Within HSE06, DyLuCu2O4 (space group No. 10) (remark: 4f levels left out) is found to have a calculated E_g^dir of 3.89 eV.

Within r2SCAN+U, scaled to measurement, NaSrWReO8 (space group No. 82) is found to have a r²SCAN+U emission energy E_em of Mn²⁺ of 2.54 eV.

Ni9SiTe2 (space group No. 99) was studied in r2SCAN, where its ΔH_f equals -0.2 eV per atom.

Li2Rh2Pt2GeSi (space group No. 115) was studied in r2SCAN, where its magnetization M equals 0.0 μB/atom.